Relaxed structures from a DFT study of the reaction O-H* + SiH3(NiPr2) → O-SiH3* + HNiPr2 (first ligand exchange) on hydroxylated monoclinic ZrO2(001), with 7.5 bridging OH per nm²

They can include metastable forms, forms that only their symmetry keeps from distorting, and reference structures, such as a clean host or a free molecule. Many lattices were held, and may come from another functional. Learned potentials proposed many of the starting structures, and made any amorphous part.

A slab (18 H, 72 O, 1 Si and 32 Zr atoms), relaxed in r2SCAN+rVV10 with the first 36 atoms held:
123
Lattice="10.2553 0 0 0 10.4642 0 0 0 30" pbc="T T F"
H 3.344 1.965 6.001
H 8.471 1.965 6.001
H 3.344 7.197 6
H 8.47 7.197 6.002
O 3.894 1.322 6.456
O 9.021 1.323 6.457
O 3.894 6.554 6.456
O 9.021 6.554 6.456
H 0.603 0.282 6.557
H 5.73 0.278 6.562
H 0.602 5.511 6.561
H 5.73 5.51 6.561
O 4.349 3.903 6.783
O 9.478 3.904 6.783
O 4.349 9.136 6.783
O 9.477 9.136 6.783
O 1.222 0.825 7.076
O 6.349 0.824 7.078
O 1.222 6.057 7.077
O 6.349 6.056 7.077
Zr 3.026 5.014 7.702
Zr 8.153 5.014 7.702
Zr 3.026 10.246 7.702
Zr 8.154 10.246 7.702
Zr 5.121 2.435 7.93
Zr 10.249 2.435 7.93
Zr 5.122 7.667 7.93
Zr 10.249 7.667 7.93
O 1.74 3.493 8.247
O 6.868 3.492 8.246
O 1.74 8.725 8.247
O 6.868 8.724 8.246
O 3.649 1.244 9.036
O 8.777 1.244 9.037
O 3.649 6.476 9.036
O 8.777 6.476 9.036
O 4.07 3.924 9.338
O 9.198 3.924 9.338
O 4.071 9.156 9.338
O 9.197 9.156 9.339
O 0.864 1.637 9.84
O 5.99 1.639 9.843
O 0.863 6.87 9.842
O 5.99 6.871 9.842
Zr 2.5 2.798 10.241
Zr 7.629 2.798 10.242
Zr 2.502 8.029 10.242
Zr 7.628 8.03 10.242
Zr 4.766 0.221 10.676
Zr 9.893 0.221 10.674
Zr 4.763 5.454 10.676
Zr 9.893 5.454 10.675
O 1.317 4.28 10.997
O 6.446 4.282 10.996
O 1.319 9.511 10.997
O 6.448 9.513 11
O 3.195 1.336 11.63
O 8.322 1.334 11.63
O 3.194 6.568 11.629
O 8.321 6.567 11.63
O 3.665 3.878 11.923
O 8.794 3.877 11.922
O 3.669 9.108 11.924
O 8.795 9.11 11.927
O 0.414 0.928 12.56
O 5.537 0.925 12.568
O 0.41 6.162 12.567
O 5.539 6.16 12.565
Zr 2.102 4.992 12.883
Zr 7.231 4.995 12.876
Zr 2.103 10.223 12.879
Zr 7.232 10.228 12.884
Zr 4.35 2.42 13.313
Zr 9.488 2.42 13.313
Zr 4.361 7.654 13.318
Zr 9.487 7.659 13.315
O 0.884 3.558 13.695
O 6.011 3.556 13.689
O 0.888 8.788 13.696
O 6.023 8.781 13.697
O 2.774 1.291 14.226
O 7.907 1.303 14.227
O 2.784 6.524 14.228
O 7.91 6.533 14.228
O 3.222 3.976 14.51
O 8.347 3.986 14.504
O 3.226 9.208 14.508
O 8.357 9.225 14.519
O 5.08 1.767 15.32
O 10.213 1.755 15.316
O 5.098 6.986 15.334
O 10.213 6.997 15.331
Zr 1.73 2.773 15.623
Zr 6.847 2.778 15.6
Zr 1.734 8.011 15.619
Zr 6.864 8.009 15.622
Zr 3.82 0.213 15.864
Zr 8.94 0.226 15.883
Zr 3.821 5.444 15.868
Zr 8.954 5.446 15.851
O 0.537 4.44 16.413
O 5.659 4.427 16.444
O 0.516 9.651 16.434
O 5.649 9.656 16.424
O 2.492 1.318 16.793
O 7.519 1.273 16.771
O 7.605 6.517 16.795
O 2.487 6.551 16.793
H 1.151 5.001 16.926
H 6.293 5.051 16.856
H 1.127 10.211 16.95
H 6.272 10.267 16.872
O 8.165 3.814 17.057
O 2.971 3.889 17.089
O 2.964 9.125 17.088
O 8.102 9.109 17.094
H 3.491 3.244 17.577
H 3.492 8.478 17.566
H 8.654 8.471 17.555
H 9.771 2.046 18.134
Si 8.782 3.13 18.416
H 9.51 4.199 19.15
H 7.71 2.597 19.284
